DFT results

the gas-phase ion-pair formation e⁻ + NiF(acac) → NiF⁺ + acac⁻ + e⁻ (acac: acetylacetonato) was studied in B2GP-PLYP-D3(BJ)//ωB97X-D3(BJ) (remark: not checked against measurements), where its E_th (thermochemical, 0 K) equals 10.82 eV.